With r2SCAN, we obtain for orthorhombic Ni<sub>5</sub>Si<sub>3</sub> (Pmmn) a calculated band gap of 0.0 eV. Calculations on cuprite (Cu<sub>2</sub>O) with HSE06 yield a calculated band gap of 2.0 eV. Experiment gives it a band gap of 2.1 eV (direct).